Calculated properties

When Pb₃SnSe₄(100) in I4/mmm, tetragonal (film 9.1 angstroms in thickness) is calculated with GGA-PBEsol, the electron affinity (EA) is 3.8 eV.
When Ti₄RuAlN₂(112̄0) in P6̄m2, hexagonal (film 7.3 angstroms in thickness) is calculated with r2SCAN meta-GGA, the mean nearest-neighbor separation is 2.165 angstrom, the distance between the top and bottom atomic planes of the slab is 5.869 angstrom and the shortest interatomic distance is 1.914 angstrom.